Calculated properties

Calculations on K2Pb2Te3 (space group C2/c, no. 15) with r2SCAN+rVV10 yield a volumetric mass density of 5.36 g/cm3, an energy above the convex hull of competing phases of 19 meV/atom and a cohesive energy per atom of 3.01 eV atom⁻¹.